Simulation summary

Crystal & Case & Functional & Remark & Result \\
\hline
Co/Si-terminated CoSi$_2$(110) with an adlayer of Cl atoms & simulation cell of 1.21 nm² in the surface plane & r2SCAN+rVV10//rev-vdW-DF2 & not checked against measurements & average formation energy per adsorbate at a coverage of 10.7 nm⁻², relative to gas-phase Cl$_2$ -1.92 eV; average formation energy per adsorbate at a coverage of 13.2 nm⁻², relative to gas-phase Cl$_2$ -1.48 eV \\
amorphous InGaZnO$_4$ & O atom (bonded to 2 In and 1 Ga; 2.86 Å from the defect) at an O vacancy holding two H (charge 0; as two H on metals; the missing O was bonded to 2 In and 1 Ga; nearest metals In at 2.0 Å, Ga at 2.0 Å, In at 2.9 Å, Ga at 3.6 Å and Ga at 3.9 Å) & DFT-r2SCAN & such values missed their lab check; a learned potential made the glass; includes a lasting rearrangement of the glass & ¹⁷O NMR quadrupolar coupling parameter C_Q 5.13 MHz; quadrupolar asymmetry 0.22 \\
amorphous indium gallium oxide with an atomic In:Ga ratio of 1:2 & In atom (with a share of the trapped electrons; neighbours O at 2.13, 2.21, 2.27 and 2.57 Å; nearest metal In at 3.15 Å; 2.41 Å from the defect) at interstitial H (charge -1; as a hydroxyl; nearest metals In at 2.4 Å, In at 2.7 Å, In at 2.7 Å, In at 2.8 Å and In at 3.0 Å) & r2SCAN ΔSCF & not checked against measurements; a learned potential made the glass; it may ionize in a larger cell; metals trap two of the electrons, and in HSE06 such forms are almost never as stable as charge +1; includes a lasting rearrangement of the glass; without the cell's charged background, about 0.2 eV higher per unit of positive charge & In 3d core-level shift (CLS) from the mean In binding energy in the pristine film -0.95 eV \\
H2 adsorbed on Rh(111) & - & RPBE//rev-vdW-DF2 & the same calculation in rev-vdW-DF2 missed its lab check on binding energies & harmonic Gibbs free energy of adsorption at 10 Pa and 200 °C 0.68 eV; harmonic Gibbs free energy of adsorption at 10 Pa and 300 °C 0.87 eV; harmonic Gibbs free energy of adsorption at 10 Pa and 400 °C 1.05 eV \\